At the DFT (PBE) level, ordered Zr$_{0.5}$Ti$_{0.5}$S$_2$ in #115 shows a theoretical lowest direct band-gap energy E$_{dir}$ of 0.352 eV.
According to DFT (PBEsol), Ti$_3$VO$_6$ in #6 (under uniaxial strain of +1% in the [010] direction) has a d$_{max}$ from O to its first coordination shell of 2.145 Å and an avg. transverse strain ε$_T$ of -0.241 %.